DFT results

La2Pt3AuGa4 in P-4m2
functional: r2SCAN
spectral width of the hyperbolic regime: 0.00 eV
mean ε2 over 800–2500 nm (interband only, no Drude term): 43